DFT results

Calculations on S adsorbed on Al-terminated NiAl(100) (CsCl structure, one adatom per cell) (simulation cell covering 131 Å² of surface) with PBEsol + Boltzmann transport (remark: the same calculation in r2SCAN missed its lab check on pure metals) yield a non-specularity 1 − p of electron scattering (0 if specular) of 0.191, an excess resistivity × film thickness per surface, thick-film limit of 2.19 μΩ cm nm, a diffuse scattering cross section per defect of 22.1 Å² and an increase in ρt over the clean surface, normalized to 1 defect per nm² of 2.53 μΩ cm nm.

Calculations on L12 Al3Li(111) under a thin melt-quenched TiN layer (layer of 43 atoms per nm², mean of 2 samples, 111 Å² surface cell) with LAK + Boltzmann transport (remark: the same calculation in r2SCAN missed its lab check on pure metals; a learned potential made the layer; so thin a layer can crystallize, which makes the result depend on the cell) yield a non-specularity 1 − p of electron scattering (0 if specular) of 0.891 and an excess resistivity × film thickness per surface, thick-film limit of 13.14 μΩ cm nm.

Calculations on fcc Ir(111) under a monolayer of hexagonal BN (simulation cell covering 102 Å² of surface) with PBEsol + Boltzmann transport (remark: the same calculation in r2SCAN missed its lab check) yield a non-specularity 1 − p of electron scattering (0 if specular) of 0.541 and an excess resistivity × film thickness per surface, thick-film limit of 3.18 μΩ cm nm.

With LAK + Boltzmann transport, we obtain for I4/mmm Pt2Si(112) with one adsorbed C atom per cell (simulation cell covering 137 Å² of surface) (remark: the same calculation in r2SCAN missed its lab check on pure metals) a non-specularity 1 − p of electron scattering (0 if specular) of 0.846, an excess resistivity × film thickness per surface, thick-film limit, mean over current directions of 25.35 μΩ cm nm, a resistivity increase due to surface scattering times film thickness, per surface, for thick films carrying current along [11-1] of 20.99 μΩ cm nm, a resistivity increase due to surface scattering times film thickness, per surface, for thick films carrying current along [1-10] of 29.70 μΩ cm nm, a diffuse scattering cross section per defect of 6.2 Å² and an increase in ρt over the clean surface, normalized to 1 defect per nm² of 1.86 μΩ cm nm.

With PBEsol + Boltzmann transport, we obtain for thin SiC layer, melted and quenched, on top of an hcp-Ru(10-10) surface (layer areal density 43 atoms nm⁻², mean over 2 realizations, cleaved with the outermost plane 0.78 Å above the second, in-plane cell area 92 Å²) (remark: the same calculation in r2SCAN missed its lab check; a learned potential made the layer) a non-specularity 1 − p of electron scattering (0 if specular) of 0.723, an excess resistivity × film thickness per surface, thick-film limit, mean over current directions of 4.91 μΩ cm nm, a resistivity increase due to surface scattering times film thickness, per surface, for thick films carrying current along [1-210] of 6.52 μΩ cm nm and a resistivity increase due to surface scattering times film thickness, per surface, for thick films carrying current along [0001] of 3.30 μΩ cm nm.

Calculations on CsCl-type ScAl(110) with a thin melt-quenched SiO<sub>2</sub> cap (40 atoms/nm² layer, averaged over 2 samples, 128 Å² surface cell) with r2SCAN + Boltzmann transport (remark: this method missed its lab check on pure metals; a learned potential made the layer; the bare face reconstructs in this cell) yield a non-specularity 1 − p of electron scattering (0 if specular) of 0.423, an excess resistivity × film thickness per surface, thick-film limit, mean over current directions of 15.94 μΩ cm nm, a resistivity increase due to surface scattering times film thickness, per surface, for thick films carrying current along [001] of 14.71 μΩ cm nm and a resistivity increase due to surface scattering times film thickness, per surface, for thick films carrying current along [1-10] of 17.13 μΩ cm nm.

With r2SCAN + Boltzmann transport, we obtain for CsCl-type RuAl(110) with 4.0 Cl atoms per nm², deposited at random and annealed (mean of 2 samples, 101 Å² surface cell) (remark: this method missed its lab check on pure metals) a non-specularity 1 − p of electron scattering (0 if specular) of 0.599, an excess resistivity × film thickness per surface, thick-film limit, mean over current directions of 6.54 μΩ cm nm, a resistivity increase due to surface scattering times film thickness, per surface, for thick films carrying current along [001] of 3.34 μΩ cm nm and a resistivity increase due to surface scattering times film thickness, per surface, for thick films carrying current along [1-10] of 9.73 μΩ cm nm.

Calculations on bcc W(100) with 8.1 F atoms per nm², deposited at random and annealed (mean of 2 samples, 161 Å² surface cell) with LAK + Boltzmann transport (remark: the same calculation in r2SCAN missed its lab check; the bare face reconstructs in this cell) yield a non-specularity 1 − p of electron scattering (0 if specular) of 0.706 and an excess resistivity × film thickness per surface, thick-film limit of 16.18 μΩ cm nm.

With r2SCAN + Boltzmann transport, we obtain for Al-terminated D022 Al3Ti(001) with a flat, clean surface (single primitive cell in the surface plane, no lateral supercell) (remark: this method missed its lab check on pure metals) a non-specularity 1 − p of electron scattering (0 if specular) of 0.232, an excess resistivity × film thickness per surface, thick-film limit of 5.57 μΩ cm nm, a pre-relaxation diffuseness 1 - p of electron scattering (0 if perfectly specular) of 0.235 and a thickness-normalized surface resistivity contribution, Δρ·t per surface, thick film, hypothetical perfectly diffuse surface of 24.00 μΩ cm nm.

Calculations on L12 Zr3Al(111) with a flat, clean surface (single primitive cell in the surface plane, no lateral supercell) with r2SCAN + Boltzmann transport (remark: this method missed its lab check on pure metals; a lower electronic state was found but not used) yield a non-specularity 1 − p of electron scattering (0 if specular) of 0.870, an excess resistivity × film thickness per surface, thick-film limit of 21.67 μΩ cm nm, a pre-relaxation diffuseness 1 - p of electron scattering (0 if perfectly specular) of 0.870 and a thickness-normalized surface resistivity contribution, Δρ·t per surface, thick film, hypothetical perfectly diffuse surface of 24.90 μΩ cm nm.

With r2SCAN + Boltzmann transport, we obtain for fcc Cu(100) with a N coverage of 4.9 atoms/nm², randomly deposited and annealed (average of 2 samples, 102 Å² surface supercell) (remark: this method missed its lab check; some of the deposited atoms didn't stay) a non-specularity 1 − p of electron scattering (0 if specular) of 0.641 and an excess resistivity × film thickness per surface, thick-film limit of 7.31 μΩ cm nm.

Calculations on Al-terminated CsCl-type NiAl(100) under a thin melt-quenched Si3N4 layer (48 atoms/nm² layer, averaged over 2 samples, 131 Å² surface cell) with PBEsol + Boltzmann transport (remark: the same calculation in r2SCAN missed its lab check on pure metals; a learned potential made the layer) yield a non-specularity 1 − p of electron scattering (0 if specular) of 0.796 and an excess resistivity × film thickness per surface, thick-film limit of 9.13 μΩ cm nm.

Calculations on L12 Al3Zr(111) roughened by 0.5 monolayer of its own atoms on random lattice sites (average of 2 samples, 116 Å² surface supercell) with PBEsol + Boltzmann transport (remark: the same calculation in r2SCAN missed its lab check on pure metals; a wider cell would probably scatter more) yield a non-specularity 1 − p of electron scattering (0 if specular) of 0.619 and an excess resistivity × film thickness per surface, thick-film limit of 10.66 μΩ cm nm.

With LAK + Boltzmann transport, we obtain for fcc Ir(111) with 0.5 ML of Ir adatoms on random lattice sites (average of 2 samples, 102 Å² surface supercell) (remark: the same calculation in r2SCAN missed its lab check) a non-specularity 1 − p of electron scattering (0 if specular) of 0.865 and an excess resistivity × film thickness per surface, thick-film limit of 5.12 μΩ cm nm.

Calculations on fluorite AuAl2(110) with 7.8 O atoms per nm², deposited at random and annealed (average of 2 samples, 153 Å² surface supercell) with LAK + Boltzmann transport (remark: the same calculation in r2SCAN missed its lab check on pure metals; the bare face reconstructs in this cell) yield a non-specularity 1 − p of electron scattering (0 if specular) of 0.868, an excess resistivity × film thickness per surface, thick-film limit, mean over current directions of 15.43 μΩ cm nm, a resistivity increase due to surface scattering times film thickness, per surface, for thick films carrying current along [1-10] of 15.50 μΩ cm nm and a resistivity increase due to surface scattering times film thickness, per surface, for thick films carrying current along [001] of 15.37 μΩ cm nm.

With PBEsol + Boltzmann transport, we obtain for Al-terminated L12 Al3Sc(100) with 8.2 O atoms per nm², deposited at random and annealed (average of 2 samples, 134 Å² surface supercell) (remark: the same calculation in r2SCAN missed its lab check on pure metals) a non-specularity 1 − p of electron scattering (0 if specular) of 0.749 and an excess resistivity × film thickness per surface, thick-film limit of 19.93 μΩ cm nm.